DFT results

Q: What does hybrid DFT (HSE06) give for the V_As× defect (site 1 of 7) in In₄Ga₂AlAs₇ in Cm (42 atoms/cell) (remark: doubtful)?
A: The total magnetization of the cell is 0.500 Bohr magnetons and the largest on-site spin moment is 0.068 Bohr magnetons.

Task: estimate the DFT-LDA result for the Pb_Co defect in cubic Laves phase NbCo₂ (site fraction 1/16) (remark: doubtful: it includes the strain energy of another functional's geometry).
Answer: energy of substitution 2.3 eV